Simulation summary

| Formula | Case | Method | Average Fermi velocity [×10⁵ m/s] |
|---|---|---|---|
| Cu3Au-type Zr<sub>3</sub>In | crystal structure from r2SCAN | PBEsol | 4.14 |